Simulation summary

When NaAlAsH (space group P6_3mc) is calculated with CAM-B3LYP (remark: without LO-TO splitting), the top zone-centre optical mode is 1707 cm-1.
We ran vdW-DF3-opt1 on Sr2PtH4 (space group I4/mmm) (-2% isotropic strain within the (001) plane) and found that its E_strain is 3.952 meV per atom and its avg. in-plane stress (+ = tension) is -2.163 GPa.
When Al4GaN5 (space group Immm) (-2.4% biaxial strain in the (001) plane) is calculated with HSE06+BSE, the refractive index at λ = 589 nm from the Bethe–Salpeter equation is 2.313.
When Sc3GeS2 (space group P-3m1) is calculated with DFT (r2SCAN), the room-temperature resistivity is 36.3 micro-ohm cm.